Computed values

Crystal & Case & Method & Remark & Decimal logarithm of the barrier-crossing rate constant in s⁻¹ from the initial state at 100 °C & Decimal logarithm of the barrier-crossing rate constant in s⁻¹ from the initial state at 200 °C & Decimal logarithm of the barrier-crossing rate constant in s⁻¹ from the initial state at 300 °C & Decimal logarithm of the barrier-crossing rate constant in s⁻¹ from the initial state at 400 °C \\
\hline
amorphous SiO$_2$ surface with 4.1 OH groups per square nanometer & reaction O-H* + O-Pd(hfac)* → (O)2Pd* + Hhfac (later ligand exchange; following O-H* + Pd(hfac)2 → O-Pd(hfac)* + Hhfac; the grafted Pd is bonded to one O and one OH of the surface), simulation cell of area 1.45 nm² & transition-state theory on RPBE//r2SCAN+rVV10 & r2SCAN+rVV10 missed its lab check on barriers; may be largely strain; one patch of a glass that a learned potential made; the products lie above the transition state & -8.9 & -4.3 & -1.3 & 0.8 \\